Simulation summary

[AM05] WSe2, 2D form: conduction band minimum below the vacuum level = 3.45 eV
[hybrid DFT (HSE06)] NiZn3Br8, 2D form: E_vac − E_VBM = 7.72 eV
[rSCAN] Fe2BiScO6 in #146 (remark: doubtful: it includes the strain energy of another functional's geometry): enthalpy of formation = -2.12 eV atom⁻¹
[SevenNet-l3i5 (machine-learned potential)] MgSnAl4O8 in F-43m: enthalpy of formation = -2.56 eV atom⁻¹
[PET-MAD-S 1.6 (machine-learned potential)] SnPdNiAu in #156, +1.2% biaxial strain in the (11-20) plane: E(ε) − E(0) = 2.079 meV atom⁻¹, mean biaxial stress (tension positive) = 1.446 GPa
[DFT (r2SCAN)] Sc5In2N7 in C2/m, -2.25% biaxial strain in the (001) plane: a = 13.74 Å, length of lattice vector b = 3.159 Å, c-axis length = 7.912 Å, crystallographic density D_x = 5.726 g/cm³, average nearest-neighbor distance = 2.215 Å, shortest N–neighbor distance in the first coordination shell = 2.205 Å
[DFT-PBE] ZnKAs in #186 (remark: doubtful: it includes the strain energy of another functional's geometry): enthalpy of formation = -0.41 eV atom⁻¹
[DFT-PBE] Rb2CrF6 in Fm-3m (remark: doubtful: the average over energy may be far from the value at the Fermi level itself, and can even change the other way): density of states within about 0.2 eV of the Fermi energy = 0.836 states/eV per atom
[DFT (LDA)] AgCaAs in #194 (remark: doubtful: it includes the strain energy of another functional's geometry): enthalpy of formation = -0.79 eV atom⁻¹
[DFT (r2SCAN)] tetragonal TiSrO3 in #140: crystallographic density D_x = 5.114 g/cm³, average nearest-neighbor distance = 2.099 Å, a = 5.518 Å, c-axis length = 7.826 Å, shortest interatomic distance involving Ti = 1.955 Å [expt.: a = 5.51, c = 7.798 Å (tetragonal, below 105 K); TiSrO3 (Pm-3m): density = 5.13 g/cm³ (specific gravity)]
[DFT (r2SCAN)] Cs2CdPbBr6 in P4/mmm, +1.5% biaxial strain in the (100) plane: E(ε) − E(0) = 2.616 meV atom⁻¹, mean biaxial stress (tension positive) = 0.783 GPa
[DFT (LDA)] NbTa2P3 in #164: enthalpy of formation = -0.57 eV atom⁻¹